FeSeO4 [Pmn21] was studied in DFT-r2SCAN (remark: not the ground state), where its largest spin moment on one atom equals 3.550 μB. Within DFT-r2SCAN, a Pt_Pd center in trigonal Sr6PdNi [#163] (substitution level 1/4) is found to have a largest spin moment on one atom of 0.168 μB. Within DFT-r2SCAN, tetragonal CaRuO4 [#80] is found to have a largest spin moment on one atom of 0.906 μB. Within DFT-r2SCAN, a Re_Y center in B1 yttrium(III) nitride (substitution level 1/16) (remark: doubtful) is found to have a largest spin moment on one atom of 1.387 μB.